Nb₂Cr₂C₃ (C2/m), (201) slab, non-spin-polarized; GGA-PBEsol; surface energy: 2.47 J/m2
NiGeO₃ (R-3); Meep, on r²SCAN with the gap of HSE06; wire-grid polarizer extinction ratio at 193 nm: 6.9 dB; transmission of the wire grid at 193 nm: 64 %
GdTe₂ (gadolinium ditelluride) (Immm); HSE; calculated band gap: 0.00 eV
CaAlSiO₄F (C2/c); r²SCAN; attenuation length at a wavelength of 30.4 nm from time-dependent DFT: 17.8 nm; attenuation length at a wavelength of 58.4 nm from time-dependent DFT: 6.8 nm; 30.4 nm reflectivity calculated with time-dependent DFT: 2.05 %; 58.4 nm reflectivity calculated with time-dependent DFT: 12.8 %; 1/e absorption depth at 30.4 nm normalised to that at 58.4 nm: 2.6
Mn₃Cu₁₃ (Im-3m); r²SCAN; shear modulus G: 51 GPa; modulus of elasticity in tension: 137 GPa
kesterite Ag₂ZnSnTe₄; G0W0 from r²SCAN, with spin-orbit coupling where it matters, at 300 K; n-type DOS effective mass md* at the G₀W₀ level: 0.08 mₑ
Rb2Zn2O3 (C2/m); r²SCAN; atomic volume: 16.5 Å³ per atom
PbMg₂O₄ (Imma); HSE; calculated direct band gap: 2.54 eV
warwickite MgScO(BO₃), gap: G0W0, wavelength: 589, thickness: 500; r²SCAN with independent particles and G0W0's gap, at 589 nm; sub-direct-gap refractive index n(589 nm): 1.72; double refraction at 589 nm (if that is longer than the direct-gap wavelength): 0.015
MgAl₂GeN₄ (Pmn2₁), (210) slab; r²SCAN; surface energy: 2.15 J/m2
Ag2GeS3 (Cmc21); HSE; E_f: -0.31 eV/atom; vs lab value: formation enthalpy -0.342 eV/atom (298 K, EMF)
BaRuO₄ (I4₁/a); Boltzmann equation in r²SCAN (remark: without scattering by spins); ratio of the largest to the smallest principal lattice thermal conductivity at 300 K calculated with r2SCAN: 1.19; r2SCAN phonon thermal conductivity κph in the direction of poorest heat conduction at 300 K: 1.29 W/mK; average lattice thermal conductivity at 300 K from the Boltzmann transport equation with r2SCAN: 1.45 W/mK
Ca2CdP2 (Cmc21); HSE; net magnetic moment μ: 0.00 Bohr magnetons per atom
Sc2SeS2 (Immm); r²SCAN+rVV10; atomic volume: 22.5 Å³ per atom
Ac3N2 (R-3m), (01-15) surface; r²SCAN; WF: 2.50 eV
CuZn3InS5 (P1); HSE; calculated direct band gap: 2.18 eV; calculated electronic band gap Eg with SOC included: 2.18 eV